* TaMoS<sub>2</sub>Se<sub>2</sub> in P3m1, trigonal: PBE (remark: doubtful) average DOS within approximately ±0.4 eV of the Fermi level 0.352 states/eV per atom
* NiO in Fm-3m, neutral O vacancy, 32-atom cell: LDA (remark: doubtful) average DOS within approximately ±0.4 eV of the Fermi level 1.158 states/eV per atom
* rock-salt AlAs in Fm-3m, cubic: r2SCAN average DOS within approximately ±0.4 eV of the Fermi level 0.327 states/eV per atom
* Nb6BC3 in Amm2: r2SCAN average DOS within approximately ±0.4 eV of the Fermi level 0.376 states/eV per atom, formation energy referenced to the P4/mbm phases of Nb<sub>3</sub>B<sub>2</sub> and Nb<sub>3</sub>C<sub>2</sub> 19.11 meV per atom